ordered GaP0.5As0.5 (space group Pmn21, orthorhombic), (001)-plane biaxial strain: +2% | PBE+D3(BJ) | energy relative to the unstrained cell 6.309 meV/atom | mean in-plane stress, positive in tension 2.284 GPa
ordered Ta0.5Nb0.5MoAl6 (space group Pmmm, orthorhombic), -1.2% [100] uniaxial strain | MACE-MPA-0 (machine-learned potential) | energy relative to the unstrained cell 0.854 meV/atom | uniaxial stress, positive in tension -1.510 GPa
GeSi2O6 (space group C222, orthorhombic), (100)-plane biaxial strain: -2% | rigid-ion Morse (force field) | energy relative to the unstrained cell 7.055 meV/atom | mean in-plane stress, positive in tension -3.773 GPa
ordered W0.5Mo0.5 (space group Cmme, orthorhombic), (100)-plane biaxial strain: +2% | DFT (r2SCAN) (remark: doubtful) | energy relative to the unstrained cell 20.25 meV/atom
Sr3SnTi2O9 (space group Cmmm), +1.6% biaxial strain in the (001) plane | DFT-PBEsol | energy relative to the unstrained cell 6.586 meV/atom | mean in-plane stress, positive in tension 5.437 GPa
Mo6Al7 (space group R-3m), +0.8% uniaxial strain along [11-20] | EAM (force field) | energy relative to the unstrained cell 0.621 meV/atom | uniaxial stress, positive in tension 1.521 GPa
Rb2CdHfSe4 (space group P-6m2), +1.5% biaxial strain in the (0001) plane, other dimensions held | PET-OMAD-S (machine-learned potential) | energy relative to the unstrained cell 3.667 meV/atom | mean in-plane stress, positive in tension 1.164 GPa
ScTeCl, sheet, in-plane εxx = εyy = +3% | DFT-PBEsol | energy relative to the unstrained cell 11.65 meV/atom | mean in-plane stress, positive in tension 1.393 N/m
VCoSi (space group Pnma), +0.5% biaxial strain in the (001) plane | PET-OMAD-S (machine-learned potential) | energy relative to the unstrained cell 0.689 meV/atom | mean in-plane stress, positive in tension 1.885 GPa
Ga5AlP6 (space group Cm, monoclinic), +1.5% shear, axes [001] and [010] | DFT-PBE | energy relative to the unstrained cell 0.795 meV/atom | shear stress 0.811 GPa
monoclinic NaOH, (001)-plane biaxial strain: +2% | DFT (r2SCAN) | energy relative to the unstrained cell 2.712 meV/atom | mean in-plane stress, positive in tension 1.993 GPa
thortveitite-type In2Ge2O7, +0.5% [001] uniaxial strain | PET-OMat-S (machine-learned potential) | energy relative to the unstrained cell 0.128 meV/atom | uniaxial stress, positive in tension 0.628 GPa
Ga4P2AsSb (space group Amm2), -3% uniaxial strain along [100] | GFN1-xTB (tight binding) | energy relative to the unstrained cell 6.318 meV/atom | uniaxial stress, positive in tension -2.867 GPa
Ta4NbC5 (space group R-3m), +2% biaxial strain in the (0001) plane | SevenNet-0 (machine-learned potential) | energy relative to the unstrained cell 10.98 meV/atom | mean in-plane stress, positive in tension 7.761 GPa
beta-Y2Si2O7 (space group C2/m, monoclinic), uniaxial ε_[001] = +3%, ε⊥ = 0 | PET-OMat-S (machine-learned potential) | energy relative to the unstrained cell 6.836 meV/atom | uniaxial stress, positive in tension 5.441 GPa
Sn2Si3C4Ge (space group Cm), +1% biaxial strain in the (001) plane | DFT-PBEsol | energy relative to the unstrained cell 1.775 meV/atom | mean in-plane stress, positive in tension 2.292 GPa